At the DFT-PBE level, geikielite (MgTiO₃) (under an applied pressure of 2.5 GPa) (remark: doubtful) shows an electron effective mass m* of 3.72 m₀.

At the WC level, La₂GaInO₆ [No. 148] shows an electron effective mass m* of 0.49 m₀.

According to GLLB-SC, α-PbO2-type GeO2 [Pbcn] has an electron effective mass m* of 0.24 m₀.

According to DFT (LDA), Ga₃AlO₆ [No. 146] ((0001) plane strained biaxially by +1%) has an electron effective mass m* of 0.28 m₀.

At the r2SCAN+rVV10 level, SnHgZnTe₃ [No. 8] shows an electron effective mass m* of 0.37 m₀.

According to rev-vdW-DF2, MgZnSSe [No. 156] (under an applied pressure of 1.5 GPa) has an electron effective mass m* of 0.18 m₀.

According to DFT-PBEsol, Ba₂AlTaO₆ [No. 123] (remark: doubtful) has an electron effective mass m* of 0.41 m₀.

According to LDA+U, Mg₂TiSnO₆ [No. 146] ((101̄0) plane strained biaxially by -3.6%) has an electron effective mass m* of 0.69 m₀.

According to GFN1-xTB (tight binding), ZrSi₂N₄ [No. 11] (remark: doubtful) has an electron effective mass m* of 5.23 m₀.

According to DFT-PBEsol, Ba₂TiPbO₆ [No. 38] has an electron effective mass m* of 0.56 m₀.

At the DFT-r2SCAN level, Sc₃YAl₂N₆ [No. 8] shows an electron effective mass m* of 0.67 m₀.

According to DFT-PBE, CsAgO [No. 139] (constrained to the RbAgO lattice) has an electron effective mass m* of 0.38 m₀.